(001)-oriented Sr2SiS4 surface (P2_1/m, #11), terminated by Sr over S by r2SCAN => surface energy 0.47 J/m²
SnIn2O5 (Cmcm, #63), Mg_{In} by r²SCAN with HSE06 band edges => zero phonon line (electron capture at charge 0) 1.62 eV, relaxation energy (electron capture at charge 0) 1.06 eV, mean phonon energy (electron capture at charge 0) 51 meV, lower bound on the Huang Rhys factor (electron capture at charge 0) 20.8, classical barrier to nonradiative capture (electron capture at charge 0) 0.07 eV
CaSrNF (R3m, #160), Li_{Ca} by HSE06 (remark: further charges may be stable) => transition level above valence band (0/-1) 0.63 eV, transition level below conduction band (0/-1) 2.22 eV
β-Si3N4 (P6_3/m, #176), nearest-neighbor B_{Si}–H_{i} pair by HSE06 => binding energy (positive if they attract) (Fermi level at the valence band's top) 0.39 eV, binding energy (positive if they attract) (Fermi level at mid-gap) 1.20 eV, binding energy (positive if they attract) (Fermi level at the conduction band's bottom) -0.38 eV, binding energy (positive if they attract) (between neutral defects) 4.35 eV
scheelite-type VYO4, Y_{i} by HSE06 => transition level above valence band (+3/+2) 1.15 eV, transition level below conduction band (+3/+2) 3.25 eV
(11-2)-oriented Au2BaSb2 surface (P2_1/m, #11), terminated by Au over Sb by r²SCAN+rVV10 => outer atoms move out from slab middle (Au) -0.51 Å
m-ZrO2, nearest-neighbor Ca_{Zr}–Y_{Zr} pair by PBE0 (remark: the host may rearrange around Ca_Zr–Y_Zr(-1)) => transition level above valence band (-1/-3) 2.00 eV
cubic BaF2, V_{Ba}, in the growth regime where the defect forms most readily by r²SCAN with HSE06 band edges (remark: further charges may be stable) => formation energy with Fermi level at valence band top (charge -1) 4.69 eV, formation energy with Fermi level at valence band top (charge -2) 7.68 eV